Computed values

transition-state theory on HSE06-D3(BJ)//r²SCAN+rVV10 gives the reaction O-H* + HfCp(OMe)3 → O-Hf(C5H5)(OMe)2* + MeOH (HfCp(OMe)3 = (cyclopentadienyl)trimethoxohafnium) at a full inhibitor layer of bis(dimethylamino)dimethylsilane (bound by SiMe2(NMe2)2 + H* → SiC4H12N* + C2H7N; 2.1 per nm²) on amorphous SiO2 with 4.1 OH/nm² (1.45 nm² surface unit cell, gas-phase pressure of 10 Pa) (remark: not checked against measurements; one patch of a glass that a learned potential made; the slab has a lower form; with estimated vibrations) a Arrhenius activation energy of the reaction from the adsorbed state (250 °C) of 0.71 eV, a log10 of the rate constant of the reaction from the adsorbed state in s⁻¹ (250 °C) of 1.6, a log10 of the reverse rate constant in s⁻¹ (250 °C) of 7.2 and a log10 of the reaction probability per collision (250 °C) of -10.4.

transition-state theory on r²SCAN+rVV10 gives the reaction O-H* + Ru(PhEt)(Et-chd) → O-Ru(PhEt)(Et-chd·H)* (Ru(PhEt)(Et-chd) = (1-ethyl-1,4-cyclohexadiene)(ethylbenzene)ruthenium) on β-Si3N4(0001) with 6.0 OH and 6.0 NH per nm² (1.50 nm² cell, gas at 10 Pa) (remark: this method missed its lab check on sticking probabilities; a lower path may exist; the slab has a lower form) a Arrhenius activation energy of the reaction from the adsorbed state (250 °C) of 1.03 eV, a log10 of the prefactor of the reaction from the adsorbed state in s⁻¹ (250 °C) of 12.1, a log10 of the rate constant of the reaction from the adsorbed state in s⁻¹ (250 °C) of 2.2, a log10 of the reverse rate constant in s⁻¹ (250 °C) of 9.0 and a log10 of the forward rate per site in s⁻¹, ignoring the reverse reaction (250 °C) of -4.5.

transition-state theory on optB88-vdW//r²SCAN+rVV10 gives the reaction RuCpEt(CO)2 → C9H9O2Ru* + H* (by C-H scission; RuCpEt(CO)2 = dicarbonyl(cyclopentadienyl)(ethyl)ruthenium) at a full inhibitor layer of bis(dimethylamino)dimethylsilane (bound by SiMe2(NMe2)2 → SiC6H17N2* + ½ H2; 1.9 per nm²) on clean Ru(0001) surface (1.57 nm² surface unit cell, gas-phase pressure of 10 Pa) (remark: not checked against measurements; an unconfirmed saddle; the inhibitors move aside, over an unknown barrier; with estimated vibrations) a Arrhenius activation energy of the reaction from the adsorbed state (250 °C) of 1.14 eV, a log10 of the rate constant of the reaction from the adsorbed state in s⁻¹ (250 °C) of 0.1, a log10 of the reverse rate constant in s⁻¹ (250 °C) of 5.5 and a log10 of the reaction probability per collision (250 °C) of -11.5.

transition-state theory on optB88-vdW//r²SCAN+rVV10 gives the reaction Hf(NEtMe)4 → HfC12H32N4(H)* (in which the surface's O-H bond parts, with what it took from the surface in brackets; Hf(NEtMe)4 = tetrakis(ethylmethylamido)hafnium) at a full inhibitor layer of acetic acid (bound by AcOH + OH* → C2H3O2* + H2O; 6.7 per nm²), less one molecule per cell, on amorphous HfO2 with 6.7 OH per nm² (1.19 nm² cell, gas at 10 Pa) (remark: not checked against measurements; crowded by its periodic images; one patch of a glass that a learned potential made; with estimated vibrations) a Arrhenius activation energy of the reaction from the adsorbed state (250 °C) of 0.86 eV, a log10 of the rate constant of the reaction from the adsorbed state in s⁻¹ (250 °C) of 4.8 and a log10 of the forward rate per site in s⁻¹, ignoring the reverse reaction (250 °C) of -4.2.